Simulation summary

compound  case  functional  remark  result
the reaction cyclo[C(CHCH)CCHCHCHCH]* + O* → cyclo[C(CCH)CCHCHCHCH]* + OH* on Ru(10-15)  -  harmonic transition-state theory on r²SCAN+rVV10//rev-vdW-DF2  the same calculation in rev-vdW-DF2 missed its lab check on barriers  log10 of the forward rate constant in s⁻¹ (200 °C, per site at unit coverages) -1.2; log10 of the forward rate constant in s⁻¹ (300 °C, per site at unit coverages) 1.3; log10 of the forward rate constant in s⁻¹ (400 °C, per site at unit coverages) 3.1; log10 of the backward rate constant in s⁻¹ (300 °C, per site at unit coverages) 1.0
bond scission of adsorbed CH2CHC that gives CHCHC* and H* on molybdenum (110)  -  harmonic transition-state theory on rev-vdW-DF2  this method missed its lab check on barriers  log10 of the forward rate constant in s⁻¹ (200 °C) 9.8; log10 of the forward rate constant in s⁻¹ (300 °C) 10.4; log10 of the forward rate constant in s⁻¹ (400 °C) 10.9; log10 of the backward rate constant in s⁻¹ (300 °C, per site at unit coverages) 5.0
surface reaction Rh(CH2CHCH2)2* + H* ⟶ Rh(CH2CHCH2)* + CH3CHCH2* on the Rh(211) slab  -  harmonic transition-state theory on optB88-vdW//rev-vdW-DF2  the same calculation in rev-vdW-DF2 missed its lab check on barriers; the saddle is only one stage's, and another may be higher; DFT didn't follow the whole path; an earlier saddle may be higher  log10 of the forward rate constant in s⁻¹ (200 °C, per site at unit coverages) 4.0; log10 of the forward rate constant in s⁻¹ (300 °C, per site at unit coverages) 5.6; log10 of the forward rate constant in s⁻¹ (400 °C, per site at unit coverages) 6.8; log10 of the backward rate constant in s⁻¹ (300 °C, per site at unit coverages) 4.6
SiCl2* ⟶ SiCl* + Cl* dissociation on the mixed Ru/Si-terminated (110) facet of RuSi (CsCl type)  -  harmonic transition-state theory on rev-vdW-DF2  this method missed its lab check on barriers  log10 of the forward rate constant in s⁻¹ (200 °C) 6.7; log10 of the forward rate constant in s⁻¹ (300 °C) 7.8; log10 of the forward rate constant in s⁻¹ (400 °C) 8.5; log10 of the backward rate constant in s⁻¹ (300 °C, per site at unit coverages) 11.0; log10 of the reaction probability per collision from the gas (300 °C) 0.0
surface reaction AlFI_ads → AlI_ads + F_ads on RhAl(110), Al/Rh termination  -  harmonic transition-state theory on optB88-vdW//rev-vdW-DF2  the same calculation in rev-vdW-DF2 missed its lab check on barriers; a pose with a barely broken bond is lower  log10 of the forward rate constant in s⁻¹ (200 °C) 3.3; log10 of the forward rate constant in s⁻¹ (300 °C) 4.9; log10 of the forward rate constant in s⁻¹ (400 °C) 6.0
H atom transfer from adsorbed PH2 to the Al-terminated θ-CuAl2(001) surface, leaving PH*  -  harmonic transition-state theory on RPBE//rev-vdW-DF2  -  log10 of the forward rate constant in s⁻¹ (200 °C) 7.9; log10 of the forward rate constant in s⁻¹ (300 °C) 8.7; log10 of the forward rate constant in s⁻¹ (400 °C) 9.3; log10 of the backward rate constant in s⁻¹ (300 °C, per site at unit coverages) 4.9
surface reaction CHCHCHO* + O* ⟶ CHCHCO* + OH* on the Cu(111) slab  -  harmonic transition-state theory on r²SCAN+rVV10//rev-vdW-DF2  the same calculation in rev-vdW-DF2 missed its lab check on barriers  log10 of the forward rate constant in s⁻¹ (200 °C, per site at unit coverages) 1.7; log10 of the forward rate constant in s⁻¹ (300 °C, per site at unit coverages) 3.7; log10 of the forward rate constant in s⁻¹ (400 °C, per site at unit coverages) 5.1; log10 of the backward rate constant in s⁻¹ (300 °C, per site at unit coverages) 2.0
decomposition of SiClI2* into SiClI* and I* over Si/Ti-terminated TiSi2(131) in the C54 phase (lattice constants ordered a < b < c)  -  harmonic transition-state theory on r²SCAN+rVV10//rev-vdW-DF2  the same calculation in rev-vdW-DF2 missed its lab check on barriers  log10 of the forward rate constant in s⁻¹ (200 °C) 12.0; log10 of the forward rate constant in s⁻¹ (300 °C) 12.1; log10 of the forward rate constant in s⁻¹ (400 °C) 12.1; log10 of the backward rate constant in s⁻¹ (300 °C, per site at unit coverages) 0.8
transfer of one fluorine atom from adsorbed Mo(NH)F3 to the Mo/N-terminated β-Mo2N(001) surface to leave adsorbed Mo(NH)F2  -  harmonic transition-state theory on optB88-vdW//rev-vdW-DF2  the same calculation in rev-vdW-DF2 missed its lab check on barriers  log10 of the forward rate constant in s⁻¹ (200 °C) 2.5; log10 of the forward rate constant in s⁻¹ (300 °C) 4.4; log10 of the forward rate constant in s⁻¹ (400 °C) 5.8; log10 of the backward rate constant in s⁻¹ (300 °C, per site at unit coverages) 7.6
SiClI(ads) → SiI(ads) + Cl(ads) on Si-terminated IrSi(011) (axes b < a < c)  -  harmonic transition-state theory on rev-vdW-DF2  this method missed its lab check on barriers  log10 of the forward rate constant in s⁻¹ (200 °C) 7.9; log10 of the forward rate constant in s⁻¹ (300 °C) 8.7; log10 of the forward rate constant in s⁻¹ (400 °C) 9.3
bond scission of adsorbed Co(C2H5)Cl that gives Co(C2H4)Cl* and H* on cobalt (0001)  -  harmonic transition-state theory on optB88-vdW//rev-vdW-DF2  the same calculation in rev-vdW-DF2 missed its lab check on barriers  log10 of the forward rate constant in s⁻¹ (200 °C) 6.2; log10 of the forward rate constant in s⁻¹ (300 °C) 7.3; log10 of the forward rate constant in s⁻¹ (400 °C) 8.0; log10 of the backward rate constant in s⁻¹ (300 °C, per site at unit coverages) 4.4
the reaction CH3N(CH2)CHCHN(CH2)CH3* → CH3N(CH2)CHCHN(CH2)CH2* + H* on Ni-terminated δ-Ni2Si(100) (axes b < a < c)  -  harmonic transition-state theory on RPBE//rev-vdW-DF2  -  log10 of the forward rate constant in s⁻¹ (200 °C) 1.4; log10 of the forward rate constant in s⁻¹ (300 °C) 3.4; log10 of the forward rate constant in s⁻¹ (400 °C) 4.8; log10 of the backward rate constant in s⁻¹ (300 °C, per site at unit coverages) 8.8
reaction AlH2(acac)* → AlH(acac)* + H* on Al/Ni-terminated NiAl(110)  acac: acetylacetonate  harmonic transition-state theory on optB88-vdW//rev-vdW-DF2  the same calculation in rev-vdW-DF2 missed its lab check on barriers  log10 of the forward rate constant in s⁻¹ (200 °C) 13.0; log10 of the forward rate constant in s⁻¹ (300 °C) 13.1; log10 of the forward rate constant in s⁻¹ (400 °C) 13.1; log10 of the backward rate constant in s⁻¹ (300 °C, per site at unit coverages) 11.6; log10 of the reaction probability per collision from the gas (300 °C) 0.0
conversion of adsorbed N2H4 and adsorbed chlorine into adsorbed NH2NH and adsorbed HCl on Hf/N-terminated HfN(100)  -  harmonic transition-state theory on optB88-vdW//rev-vdW-DF2  the same calculation in rev-vdW-DF2 missed its lab check on barriers; the program warned about an electronic state; freeing the products takes more than this barrier; probably too high; only an estimate, as no saddle converged; a reactant or product has no intact minimum  log10 of the forward rate constant in s⁻¹ (200 °C, per site at unit coverages) -2.2; log10 of the forward rate constant in s⁻¹ (300 °C, per site at unit coverages) 0.8; log10 of the forward rate constant in s⁻¹ (400 °C, per site at unit coverages) 2.8
H atom transfer from adsorbed CH3CH2CH2CH3 to the Si-terminated Mo3Si(110) surface, leaving CH3CH2CH2CH2*  -  harmonic transition-state theory on RPBE//rev-vdW-DF2  the barrier may be too low, as DFT didn't follow the whole path; the reactant is unbound in this method, so this means little  log10 of the forward rate constant in s⁻¹ (200 °C) -1.4; log10 of the forward rate constant in s⁻¹ (300 °C) 0.9; log10 of the forward rate constant in s⁻¹ (400 °C) 2.5
Al(CH3CH(CH2)CH3)2* + ScCl3* → Al(CH3CH(CH2)CH3)2Cl* + ScCl2* on the Al/Sc-terminated Al3Sc(111) surface  -  harmonic transition-state theory on RPBE//rev-vdW-DF2  -  log10 of the forward rate constant in s⁻¹ (200 °C, per site at unit coverages) 0.4; log10 of the forward rate constant in s⁻¹ (300 °C, per site at unit coverages) 2.6; log10 of the forward rate constant in s⁻¹ (400 °C, per site at unit coverages) 4.1; log10 of the backward rate constant in s⁻¹ (300 °C, per site at unit coverages) 10.1